Calculated properties

A15 V3Ge (space group Pm-3n), +3.6% shear strain between [001] and [110]
functional: revTPSS
DOS within ~0.2 eV of EF: 1.433 states/eV per atom
energy difference ΔE with respect to the unstrained lattice: 1.935 meV atom⁻¹
τ_shear: 1.774 GPa

TiCoGe (space group P-62m), uniaxial strain ∥ [11-20]: -3.6%
functional: DFT-r2SCAN
DOS within ~0.2 eV of EF: 0.614 states/eV per atom
spin polarisation in the vicinity of the Fermi level: 18.03 %
maximum site-projected spin moment: 0.654 μ_B
energy difference ΔE with respect to the unstrained lattice: 11.64 meV atom⁻¹
uniaxial normal stress (compression negative): -7.672 GPa

CdAl2 (space group Fm-3m)
functional: DFT (LDA)
DOS within ~0.2 eV of EF: 0.316 states/eV per atom
mean carrier speed at the Fermi energy: 10.74 10⁵ m/s

CaYPd4In2 (space group P-6m2)
functional: LDA (VWN)
DOS within ~0.2 eV of EF: 0.520 states/eV per atom

Al4Si (space group I4/m)
functional: BLYP
DOS within ~0.2 eV of EF: 0.411 states/eV per atom

PdAu4Sn (space group C2/m)
functional: DFT-PBEsol
DOS within ~0.2 eV of EF: 0.351 states/eV per atom

Hf2VAu (space group P4/mmm)
functional: TPSS
DOS within ~0.2 eV of EF: 1.106 states/eV per atom
mean carrier speed at the Fermi energy: 3.142 10⁵ m/s

C54 titanium digermanide, uniaxial strain ∥ [001]: -0.5%
functional: DFT-HSE06
DOS within ~0.2 eV of EF: 0.267 states/eV per atom
energy difference ΔE with respect to the unstrained lattice: 0.246 meV atom⁻¹
uniaxial normal stress (compression negative): -1.283 GPa

La2Ir2Zn (space group Immm)
functional: DFT (LDA)
DOS within ~0.2 eV of EF: 0.674 states/eV per atom

Mo2Ga (space group I4/mmm)
functional: DFT (LDA)
DOS within ~0.2 eV of EF: 0.827 states/eV per atom
mean carrier speed at the Fermi energy: 3.371 10⁵ m/s

Sc3NiCu2 (space group Cmmm), at 2 GPa
functional: v2-sregTM
DOS within ~0.2 eV of EF: 0.676 states/eV per atom

TiMoNiAu (space group P4mm)
functional: LAK
DOS within ~0.2 eV of EF: 1.197 states/eV per atom
mean carrier speed at the Fermi energy: 1.843 10⁵ m/s

NbRuPtPd (space group Pmmm)
functional: DFT (LDA)
DOS within ~0.2 eV of EF: 0.700 states/eV per atom
mean carrier speed at the Fermi energy: 3.489 10⁵ m/s

CaZnSn (space group P63mc)
functional: DFT-HSE06
DOS within ~0.2 eV of EF: 0.076 states/eV per atom

LaCo3Pd2 (space group Cmmm), uniaxial [010] strain of -3%, laterally clamped
functional: r2SCAN+rVV10
DOS within ~0.2 eV of EF: 0.807 states/eV per atom
spin polarisation in the vicinity of the Fermi level: -66.33 %
maximum site-projected spin moment: 1.896 μ_B
energy difference ΔE with respect to the unstrained lattice: 9.546 meV atom⁻¹
uniaxial normal stress (compression negative): -6.656 GPa

MgLaPd2Al (space group I-4m2)
functional: DFT-r2SCAN
DOS within ~0.2 eV of EF: 0.537 states/eV per atom

TaNbP2 (space group Pmm2), under biaxial strain of +1.5% in the (010) plane, other dimensions fixed
functional: DFT-PBEsol
DOS within ~0.2 eV of EF: 0.114 states/eV per atom
energy difference ΔE with respect to the unstrained lattice: 9.730 meV atom⁻¹
average in-plane stress (tensile positive): 6.535 GPa

LaY4Cd (space group P4/mmm)
functional: SG4
DOS within ~0.2 eV of EF: 1.430 states/eV per atom

NbSi2 (space group Cmcm), -1.2% biaxial strain in the (001) plane
functional: rVV10
DOS within ~0.2 eV of EF: 0.439 states/eV per atom
energy difference ΔE with respect to the unstrained lattice: 3.829 meV atom⁻¹
average in-plane stress (tensile positive): -3.216 GPa

HfNbGe2 (space group R-3m)
functional: optB88-vdW
DOS within ~0.2 eV of EF: 0.596 states/eV per atom
mean carrier speed at the Fermi energy: 3.846 10⁵ m/s

Hf3SSe4Te (space group P3m1), uniaxial strain ∥ [11-20]: -1%
functional: vdW-DF2
DOS within ~0.2 eV of EF: 0.183 states/eV per atom

V4PtZn (space group P4/mmm)
functional: DFT (LDA)
DOS within ~0.2 eV of EF: 1.053 states/eV per atom

NbCo2Cu (space group Fm-3m), under biaxial strain of +0.75% in the (001) plane
functional: DFT-r2SCAN
DOS within ~0.2 eV of EF: 0.338 states/eV per atom
mean carrier speed at the Fermi energy: 3.395 10⁵ m/s
energy difference ΔE with respect to the unstrained lattice: 0.593 meV atom⁻¹
average in-plane stress (tensile positive): 1.165 GPa

Sn3Si2 (space group Imm2), uniaxial strain ∥ [010]: +0.5%
functional: DFT-r2SCAN
DOS within ~0.2 eV of EF: 0.037 states/eV per atom
energy difference ΔE with respect to the unstrained lattice: 0.213 meV atom⁻¹
uniaxial normal stress (compression negative): 0.481 GPa